{"formula": "aqueous oxidation of the Si-Si bond of SiH(NH2)2-SiH3 (a cluster model of silicon-rich nitride) by peracetic acid", "case": "3 further explicit waters, etchant at 1 mol/L, multistep oxidation", "xc": "ωB97M-V/SMD//B3LYP-D4", "remark": "this method missed its lab check", "gas-phase electronic part of the Gibbs energy barrier at 25 °C [kJ/mol]": -23.6, "continuum solvation part of the Gibbs energy barrier at 25 °C [kJ/mol]": -13.9, "zero-point part of the Gibbs energy barrier at 25 °C [kJ/mol]": 16.1, "thermal enthalpy part of the Gibbs energy barrier at 25 °C [kJ/mol]": -2.0, "entropic (-TΔS) part of the Gibbs energy barrier at 25 °C [kJ/mol]": 56.3}
{"formula": "cleavage of the Zn–S bond by HCl in water for the Zn(OH)(H2O)2-SH cluster model of ZnS", "case": "3 further explicit waters, etchant at 1 mol/L, its parts already together, a path on which the metal first binds the new group", "xc": "ωB97M-V/SMD//B3LYP-D4", "remark": "this method missed its lab check; the metal has fewer neighbors than in many solids, so may react far more easily than its film; the metal may hold too few waters; ωB97M-V's barriers on metals are below measured ones", "gas-phase electronic part of the Gibbs energy barrier at 25 °C [kJ/mol]": 129.6, "continuum solvation part of the Gibbs energy barrier at 25 °C [kJ/mol]": -67.7, "zero-point part of the Gibbs energy barrier at 25 °C [kJ/mol]": -1.8, "thermal enthalpy part of the Gibbs energy barrier at 25 °C [kJ/mol]": -1.7, "entropic (-TΔS) part of the Gibbs energy barrier at 25 °C [kJ/mol]": 3.2}
{"formula": "Si–Ge bond cleavage in Si(GeH3)(OH)2-GeH3 (a cluster model of SiGe) by OH⁻ in aqueous solution", "case": "4 further explicit waters, etchant at 1 mol/L, associative path", "xc": "ωB97M-V/SMD//B3LYP-D4", "remark": "this method missed its lab check; ωB97M-V's barriers for Ge and SiGe are far above those from measured etch rates", "gas-phase electronic part of the Gibbs energy barrier at 25 °C [kJ/mol]": 45.2, "continuum solvation part of the Gibbs energy barrier at 25 °C [kJ/mol]": 8.9, "zero-point part of the Gibbs energy barrier at 25 °C [kJ/mol]": -2.9, "thermal enthalpy part of the Gibbs energy barrier at 25 °C [kJ/mol]": -4.2, "entropic (-TΔS) part of the Gibbs energy barrier at 25 °C [kJ/mol]": 9.6}
{"formula": "hydrolytic Si–N scission mediated by aqueous NH3 in a Si(NH2)2(OH)-NH2 cluster representing silicon nitride", "case": "3 further explicit waters, etchant at 1 mol/L, direct path with no adduct", "xc": "ωB97M-V/SMD//B3LYP-D4", "remark": "this method missed its lab check; ωB97M-V's Si-N barriers are far below those from measured etch rates", "gas-phase electronic part of the Gibbs energy barrier at 25 °C [kJ/mol]": 34.9, "continuum solvation part of the Gibbs energy barrier at 25 °C [kJ/mol]": -39.2, "zero-point part of the Gibbs energy barrier at 25 °C [kJ/mol]": 13.3, "thermal enthalpy part of the Gibbs energy barrier at 25 °C [kJ/mol]": -1.3, "entropic (-TΔS) part of the Gibbs energy barrier at 25 °C [kJ/mol]": 51.2}
{"formula": "the aqueous cleavage of the Ti-O bond of Ti(OH)2F-OTi(OH)3 (a cluster model of TiO2) by OH⁻", "case": "3 further explicit waters, etchant at 1 mol/L, hydrolysis", "xc": "ωB97M-V/SMD//B3LYP-D4", "remark": "this method missed its lab check; the metal has fewer neighbors than in many solids, so may react far more easily than its film; the metal may hold too few waters; ωB97M-V's barriers on metals are below measured ones; forms with a further bridge, which can be much lower, were left out", "gas-phase electronic part of the Gibbs energy barrier at 25 °C [kJ/mol]": -38.9, "continuum solvation part of the Gibbs energy barrier at 25 °C [kJ/mol]": 77.2, "zero-point part of the Gibbs energy barrier at 25 °C [kJ/mol]": -4.0, "thermal enthalpy part of the Gibbs energy barrier at 25 °C [kJ/mol]": -3.0, "entropic (-TΔS) part of the Gibbs energy barrier at 25 °C [kJ/mol]": 4.6}
{"formula": "the aqueous oxidation of the Si-H bond of Si(OSiH3)2(SiH3)-H (a cluster model of silicon's native oxide) by peracetic acid with HF", "case": "3 further explicit waters, etchant at 1 mol/L, its parts already together, multistep oxidation", "xc": "ωB97M-V/SMD//B3LYP-D4", "remark": "this method missed its lab check", "gas-phase electronic part of the Gibbs energy barrier at 25 °C [kJ/mol]": 36.3, "continuum solvation part of the Gibbs energy barrier at 25 °C [kJ/mol]": 3.2, "zero-point part of the Gibbs energy barrier at 25 °C [kJ/mol]": 2.3, "thermal enthalpy part of the Gibbs energy barrier at 25 °C [kJ/mol]": -3.7, "entropic (-TΔS) part of the Gibbs energy barrier at 25 °C [kJ/mol]": 66.9}
{"formula": "the aqueous oxidation of the Ge-Sn bond of GeF3-SnH3 (a cluster model of GeSn) by HO2⁻", "case": "3 further explicit waters, etchant at 1 mol/L, multistep oxidation", "xc": "ωB97M-V/SMD//B3LYP-D4", "remark": "this method missed its lab check; another path, with a much lower barrier, may be taken instead; a lower path may exist; probably too high, as this functional overestimates saddles with a long O-O bond", "gas-phase electronic part of the Gibbs energy barrier at 25 °C [kJ/mol]": 83.1, "continuum solvation part of the Gibbs energy barrier at 25 °C [kJ/mol]": 0.6, "zero-point part of the Gibbs energy barrier at 25 °C [kJ/mol]": -5.4, "thermal enthalpy part of the Gibbs energy barrier at 25 °C [kJ/mol]": -0.9, "entropic (-TΔS) part of the Gibbs energy barrier at 25 °C [kJ/mol]": 4.4}
{"formula": "aqueous oxidation of the Ge-H bond of GeH2(GeH3)-H (a cluster model of germanium) by H2O2 with F⁻", "case": "3 further explicit waters, etchant at 1 mol/L, its parts already together, one-step oxidation", "xc": "ωB97M-V/SMD//B3LYP-D4", "remark": "this method missed its lab check; B3LYP-D4 and ωB97M-V disagree, so the saddle may be misplaced; probably too high, as this functional overestimates saddles with a long O-O bond; ωB97M-V's barriers for Ge and SiGe are far above those from measured etch rates", "gas-phase electronic part of the Gibbs energy barrier at 25 °C [kJ/mol]": 137.1, "continuum solvation part of the Gibbs energy barrier at 25 °C [kJ/mol]": -5.1, "zero-point part of the Gibbs energy barrier at 25 °C [kJ/mol]": -8.8, "thermal enthalpy part of the Gibbs energy barrier at 25 °C [kJ/mol]": 3.4, "entropic (-TΔS) part of the Gibbs energy barrier at 25 °C [kJ/mol]": 40.9}
{"formula": "aqueous cleavage of the Si-H bond of Si(CH3)3-H (a cluster model of hydrogen-rich SiC or SiCO) by water", "case": "3 further explicit waters, in pure water, direct path with no adduct", "xc": "ωB97M-V/SMD//B3LYP-D4", "remark": "this method missed its lab check", "gas-phase electronic part of the Gibbs energy barrier at 25 °C [kJ/mol]": 371.1, "continuum solvation part of the Gibbs energy barrier at 25 °C [kJ/mol]": -217.3, "zero-point part of the Gibbs energy barrier at 25 °C [kJ/mol]": -24.0, "thermal enthalpy part of the Gibbs energy barrier at 25 °C [kJ/mol]": 4.8, "entropic (-TΔS) part of the Gibbs energy barrier at 25 °C [kJ/mol]": 29.5}
{"formula": "aqueous H2SO5 oxidation of SiF3-CH2SiH3 at its Si-C bond (cluster model of SiC or SiCO)", "case": "3 further explicit waters, etchant at 1 mol/L, its parts already together, multistep oxidation", "xc": "ωB97M-V/SMD//B3LYP-D4", "remark": "this method missed its lab check; B3LYP-D4 and ωB97M-V disagree, so the saddle may be misplaced; probably too high, as this functional overestimates saddles with a long O-O bond", "gas-phase electronic part of the Gibbs energy barrier at 25 °C [kJ/mol]": 144.4, "continuum solvation part of the Gibbs energy barrier at 25 °C [kJ/mol]": -55.4, "zero-point part of the Gibbs energy barrier at 25 °C [kJ/mol]": 2.2, "thermal enthalpy part of the Gibbs energy barrier at 25 °C [kJ/mol]": -2.2, "entropic (-TΔS) part of the Gibbs energy barrier at 25 °C [kJ/mol]": 59.4}
{"formula": "peracetic-acid-mediated oxidation of the Si-C linkage of Si(OH)F2-CH3 (cluster model of low-k OSG) in water", "case": "3 further explicit waters, etchant at 1 mol/L, multistep oxidation", "xc": "ωB97M-V/SMD//B3LYP-D4", "remark": "this method missed its lab check; probably too high, as this functional overestimates saddles with a long O-O bond", "gas-phase electronic part of the Gibbs energy barrier at 25 °C [kJ/mol]": 103.4, "continuum solvation part of the Gibbs energy barrier at 25 °C [kJ/mol]": -25.8, "zero-point part of the Gibbs energy barrier at 25 °C [kJ/mol]": 4.4, "thermal enthalpy part of the Gibbs energy barrier at 25 °C [kJ/mol]": 0.4, "entropic (-TΔS) part of the Gibbs energy barrier at 25 °C [kJ/mol]": 51.9}
{"formula": "the aqueous cleavage of the Ti-N bond of TiF3-NHTi(OH)3 (a cluster model of the oxidised surface of a nitride of Ti) by F⁻", "case": "3 further explicit waters, etchant at 1 mol/L, a path on which the metal first binds the new group", "xc": "ωB97M-V/SMD//B3LYP-D4", "remark": "this method missed its lab check; the metal has fewer neighbors than in many solids, so may react far more easily than its film; the metal may hold too few waters; ωB97M-V's barriers on metals are below measured ones; forms with a further bridge, which can be much lower, were left out", "gas-phase electronic part of the Gibbs energy barrier at 25 °C [kJ/mol]": -10.9, "continuum solvation part of the Gibbs energy barrier at 25 °C [kJ/mol]": 45.9, "zero-point part of the Gibbs energy barrier at 25 °C [kJ/mol]": -3.4, "thermal enthalpy part of the Gibbs energy barrier at 25 °C [kJ/mol]": -2.5, "entropic (-TΔS) part of the Gibbs energy barrier at 25 °C [kJ/mol]": 5.3}
{"formula": "In–N bond cleavage in In(NH2)2(NH3)-NHIn(NH2)2(NH3) (a cluster model of InN) by HF2⁻ in aqueous solution", "case": "3 further explicit waters, etchant at 1 mol/L, a path on which the metal first binds the new group", "xc": "ωB97M-V/SMD//B3LYP-D4", "remark": "this method missed its lab check; the metal has fewer neighbors than in many solids, so may react far more easily than its film; the metal may hold too few waters; ωB97M-V's barriers on metals are below measured ones; forms with a further bridge, which can be much lower, were left out", "gas-phase electronic part of the Gibbs energy barrier at 25 °C [kJ/mol]": 75.7, "continuum solvation part of the Gibbs energy barrier at 25 °C [kJ/mol]": -20.9, "zero-point part of the Gibbs energy barrier at 25 °C [kJ/mol]": -1.9, "thermal enthalpy part of the Gibbs energy barrier at 25 °C [kJ/mol]": -0.8, "entropic (-TΔS) part of the Gibbs energy barrier at 25 °C [kJ/mol]": 0.4}
{"formula": "Al–O bond cleavage in Al(OH)2(H2O)-OAl(OH)2(H2O) (a cluster model of Al2O3) by H2PO4⁻ in aqueous solution", "case": "3 further explicit waters, etchant at 1 mol/L, a path on which the metal first binds the new group", "xc": "ωB97M-V/SMD//B3LYP-D4", "remark": "this method missed its lab check; the metal has fewer neighbors than in many solids, so may react far more easily than its film; the metal may hold too few waters; ωB97M-V's barriers on metals are below measured ones; forms with a further bridge, which can be much lower, were left out", "gas-phase electronic part of the Gibbs energy barrier at 25 °C [kJ/mol]": -4.9, "continuum solvation part of the Gibbs energy barrier at 25 °C [kJ/mol]": 49.0, "zero-point part of the Gibbs energy barrier at 25 °C [kJ/mol]": -8.4, "thermal enthalpy part of the Gibbs energy barrier at 25 °C [kJ/mol]": 0.7, "entropic (-TΔS) part of the Gibbs energy barrier at 25 °C [kJ/mol]": -2.7}
{"formula": "cleavage of the Ga–P bond by H3PO4 in water for the Ga(OH)2(H2O)-PH2 cluster model of GaP", "case": "4 further explicit waters, etchant at 1 mol/L, a path on which the metal first binds the new group", "xc": "ωB97M-V/SMD//B3LYP-D4", "remark": "this method missed its lab check; the metal has fewer neighbors than in many solids, so may react far more easily than its film; the metal may hold too few waters; ωB97M-V's barriers on metals are below measured ones", "gas-phase electronic part of the Gibbs energy barrier at 25 °C [kJ/mol]": 102.3, "continuum solvation part of the Gibbs energy barrier at 25 °C [kJ/mol]": -31.9, "zero-point part of the Gibbs energy barrier at 25 °C [kJ/mol]": -7.8, "thermal enthalpy part of the Gibbs energy barrier at 25 °C [kJ/mol]": -1.6, "entropic (-TΔS) part of the Gibbs energy barrier at 25 °C [kJ/mol]": 5.0}
{"formula": "the aqueous cleavage of the Si-O bond of Si(OH)3-OB(OH)2 (a cluster model of borosilicate glass) by HF with H3PO4", "case": "3 further explicit waters, etchant at 1 mol/L, its parts already together, associative path", "xc": "ωB97M-V/SMD//B3LYP-D4", "remark": "this method missed its lab check", "gas-phase electronic part of the Gibbs energy barrier at 25 °C [kJ/mol]": -38.4, "continuum solvation part of the Gibbs energy barrier at 25 °C [kJ/mol]": 36.4, "zero-point part of the Gibbs energy barrier at 25 °C [kJ/mol]": 7.1, "thermal enthalpy part of the Gibbs energy barrier at 25 °C [kJ/mol]": -2.7, "entropic (-TΔS) part of the Gibbs energy barrier at 25 °C [kJ/mol]": 61.6}
{"formula": "aqueous Ga-N scission with the HF/H3O⁺ pair as the etchant (GaCl2(H2O)-NHGa(OH)2(H2O) cluster for GaN)", "case": "3 further explicit waters, etchant at 1 mol/L, its parts already together, a path on which the metal first binds the new group", "xc": "ωB97M-V/SMD//B3LYP-D4", "remark": "this method missed its lab check; the metal has fewer neighbors than in many solids, so may react far more easily than its film; the metal may hold too few waters; ωB97M-V's barriers on metals are below measured ones; forms with a further bridge, which can be much lower, were left out", "gas-phase electronic part of the Gibbs energy barrier at 25 °C [kJ/mol]": 116.4, "continuum solvation part of the Gibbs energy barrier at 25 °C [kJ/mol]": -53.0, "zero-point part of the Gibbs energy barrier at 25 °C [kJ/mol]": -3.9, "thermal enthalpy part of the Gibbs energy barrier at 25 °C [kJ/mol]": -3.0, "entropic (-TΔS) part of the Gibbs energy barrier at 25 °C [kJ/mol]": 7.2}
{"formula": "aqueous cleavage of the Si-Si bond of SiF-Si at a corner of a ten-atom cage cut from silicon and capped with H, as on a (111) face (a cluster model of silicon) by water (helped by H3PO4)", "case": "3 further explicit waters, etchant at 1 mol/L, associative path", "xc": "ωB97M-V/SMD//B3LYP-D4", "remark": "this method missed its lab check", "gas-phase electronic part of the Gibbs energy barrier at 25 °C [kJ/mol]": 44.3, "continuum solvation part of the Gibbs energy barrier at 25 °C [kJ/mol]": 11.4, "zero-point part of the Gibbs energy barrier at 25 °C [kJ/mol]": -7.0, "thermal enthalpy part of the Gibbs energy barrier at 25 °C [kJ/mol]": -0.6, "entropic (-TΔS) part of the Gibbs energy barrier at 25 °C [kJ/mol]": 59.0}
{"formula": "the aqueous oxidation of the Si-Si bond of SiHF2-SiH3 (a cluster model of silicon) by H2SO5", "case": "3 further explicit waters, etchant at 1 mol/L, its parts already together, multistep oxidation", "xc": "ωB97M-V/SMD//B3LYP-D4", "remark": "this method missed its lab check", "gas-phase electronic part of the Gibbs energy barrier at 25 °C [kJ/mol]": 83.9, "continuum solvation part of the Gibbs energy barrier at 25 °C [kJ/mol]": -70.6, "zero-point part of the Gibbs energy barrier at 25 °C [kJ/mol]": 3.3, "thermal enthalpy part of the Gibbs energy barrier at 25 °C [kJ/mol]": -0.8, "entropic (-TΔS) part of the Gibbs energy barrier at 25 °C [kJ/mol]": 54.0}
{"formula": "aqueous cleavage of the Ge-Si bond of Ge(OH)-Si at a corner of a ten-atom cage cut from silicon and capped with H, as on a (111) face, with Si elsewhere (a cluster model of SiGe) by OH⁻", "case": "3 further explicit waters, etchant at 1 mol/L, associative path", "xc": "ωB97M-V/SMD//B3LYP-D4", "remark": "this method missed its lab check; ωB97M-V's barriers for Ge and SiGe are far above those from measured etch rates", "gas-phase electronic part of the Gibbs energy barrier at 25 °C [kJ/mol]": -47.4, "continuum solvation part of the Gibbs energy barrier at 25 °C [kJ/mol]": 93.7, "zero-point part of the Gibbs energy barrier at 25 °C [kJ/mol]": -4.4, "thermal enthalpy part of the Gibbs energy barrier at 25 °C [kJ/mol]": -0.4, "entropic (-TΔS) part of the Gibbs energy barrier at 25 °C [kJ/mol]": 55.6}
{"formula": "aqueous reaction in which HF breaks the Ge-Ge bond of the Ge model cluster GeH2(GeH3)-GeH3", "case": "2 further explicit waters, etchant at 1 mol/L, direct path with no adduct", "xc": "ωB97M-V/SMD//B3LYP-D4", "remark": "this method missed its lab check; ωB97M-V's barriers for Ge and SiGe are far above those from measured etch rates", "gas-phase electronic part of the Gibbs energy barrier at 25 °C [kJ/mol]": 200.6, "continuum solvation part of the Gibbs energy barrier at 25 °C [kJ/mol]": -75.9, "zero-point part of the Gibbs energy barrier at 25 °C [kJ/mol]": 1.1, "thermal enthalpy part of the Gibbs energy barrier at 25 °C [kJ/mol]": 1.1, "entropic (-TΔS) part of the Gibbs energy barrier at 25 °C [kJ/mol]": 46.2}
{"formula": "cleavage of the Ti–O bond by HF in water for the Ti(OH)3-OTi(OH)3 cluster model of TiO2", "case": "4 further explicit waters, etchant at 1 mol/L, a path on which the metal first binds the new group", "xc": "ωB97M-V/SMD//B3LYP-D4", "remark": "this method missed its lab check; the metal has fewer neighbors than in many solids, so may react far more easily than its film; the metal may hold too few waters; ωB97M-V's barriers on metals are below measured ones; forms with a further bridge, which can be much lower, were left out", "gas-phase electronic part of the Gibbs energy barrier at 25 °C [kJ/mol]": 39.2, "continuum solvation part of the Gibbs energy barrier at 25 °C [kJ/mol]": -3.7, "zero-point part of the Gibbs energy barrier at 25 °C [kJ/mol]": 4.8, "thermal enthalpy part of the Gibbs energy barrier at 25 °C [kJ/mol]": -2.9, "entropic (-TΔS) part of the Gibbs energy barrier at 25 °C [kJ/mol]": 4.5}
{"formula": "cleavage of the Al–N bond by H2SO4 in water for the Al(OH)2(H2O)-NHAl(OH)2(H2O) cluster model of AlN", "case": "3 further explicit waters, etchant at 1 mol/L, its parts already together, a path on which the metal first binds the new group", "xc": "ωB97M-V/SMD//B3LYP-D4", "remark": "this method missed its lab check; the metal has fewer neighbors than in many solids, so may react far more easily than its film; the metal may hold too few waters; ωB97M-V's barriers on metals are below measured ones; forms with a further bridge, which can be much lower, were left out", "gas-phase electronic part of the Gibbs energy barrier at 25 °C [kJ/mol]": 136.1, "continuum solvation part of the Gibbs energy barrier at 25 °C [kJ/mol]": -38.9, "zero-point part of the Gibbs energy barrier at 25 °C [kJ/mol]": -19.2, "thermal enthalpy part of the Gibbs energy barrier at 25 °C [kJ/mol]": 0.2, "entropic (-TΔS) part of the Gibbs energy barrier at 25 °C [kJ/mol]": -1.8}
{"formula": "hydrolysis of Si-O in Si(OH)3-OGe(OH)3 by H2O with NH3 assistance, in water, cluster model of the SiGe oxide", "case": "3 further explicit waters, etchant at 1 mol/L, associative path", "xc": "ωB97M-V/SMD//B3LYP-D4", "remark": "this method missed its lab check", "gas-phase electronic part of the Gibbs energy barrier at 25 °C [kJ/mol]": 66.9, "continuum solvation part of the Gibbs energy barrier at 25 °C [kJ/mol]": -23.0, "zero-point part of the Gibbs energy barrier at 25 °C [kJ/mol]": 4.2, "thermal enthalpy part of the Gibbs energy barrier at 25 °C [kJ/mol]": -3.9, "entropic (-TΔS) part of the Gibbs energy barrier at 25 °C [kJ/mol]": 10.3}
{"formula": "the aqueous cleavage of the Si-Ge bond of SiH(GeH3)(OH)-GeH3 (a cluster model of SiGe) by F⁻ with NH4⁺", "case": "3 further explicit waters, etchant at 1 mol/L, its parts already together, associative path", "xc": "ωB97M-V/SMD//B3LYP-D4", "remark": "this method missed its lab check; ωB97M-V's barriers for Ge and SiGe are far above those from measured etch rates", "gas-phase electronic part of the Gibbs energy barrier at 25 °C [kJ/mol]": -31.9, "continuum solvation part of the Gibbs energy barrier at 25 °C [kJ/mol]": 12.9, "zero-point part of the Gibbs energy barrier at 25 °C [kJ/mol]": 5.2, "thermal enthalpy part of the Gibbs energy barrier at 25 °C [kJ/mol]": 0.8, "entropic (-TΔS) part of the Gibbs energy barrier at 25 °C [kJ/mol]": 53.5}